First-principles data

r²SCAN gives a Ga atom (bonded to 4 O; 3.14 Å from the defect) at an O vacancy (charge +2; the missing O was bonded to 1 In, 1 Ga and 1 Zn; nearest metals Zn at 1.9 Å, In at 2.2 Å, Zn at 2.5 Å, Ga at 3.1 Å and Zn at 3.4 Å) in amorphous InGaZnO4 cooled from the melt at 270 K/ps (remark: not checked against measurements; a learned potential made the glass; includes a lasting rearrangement of the glass; without the cell's charged background, about 0.2 eV higher per unit of positive charge; with the core hole its sign may differ) a Ga 1s XPS binding energy shift (initial-state approximation) referenced to the mean of all Ga sites in the defect-free film of 0.34 eV and an initial-state Ga 1s core-level binding energy shift relative to the same atom in the defect-free structure of 0.67 eV.